Computed values

[r2SCAN+rVV10] Fm-3m TiN(100) on Pnma GeSe(100) (remark: this method failed a lab check: work of separation): work of separation = 0.81 J/m²
[r2SCAN+rVV10] cubic LaZn(100)/palmierite-type Ba3V2O8(01-12) junction (remark: this method failed a lab check: work of separation): work of separation = 1.00 J/m²
[r2SCAN+rVV10] tetragonal TiAl3(001)/orthorhombic K2Se3(010) junction: shortest distance across = 2.48 Å, interface dipole = 0.33 eV
[r2SCAN with HSE06 band edges] TiAl3/Ga2AsSb(001) Schottky contact (remark: this method failed its lab check): electron barrier = 0.12 eV, hole barrier = 0.29 eV
[r2SCAN+rVV10 with HSE06 band edges] R-3c Ga2O3(0001) on C2/m In2Ge2O7(010): valence offset (film less substrate) = 0.09 eV, conduction offset (film less substrate) = 0.85 eV
[r2SCAN+rVV10] tetragonal BaHfN2(001)/tetragonal Ba2CaWO6(001) junction: work of separation = 2.54 J/m², shortest distance across = 2.04 Å, interface dipole = -1.89 eV
[r2SCAN+rVV10 with HSE06 band edges] trigonal GeO2(10-10)/ferroelectric orthorhombic ZrO2(210) heterojunction: valence offset (film less substrate) = -0.89 eV, conduction offset (film less substrate) = -0.96 eV
[r2SCAN+rVV10] Ru(0001) bonded to diamond-structured C(111) (remark: this method failed its lab check): work of separation = 2.78 J/m², work of adhesion (at most twice the metal's surface energy) = 2.78 J/m², contact angle = 98 degrees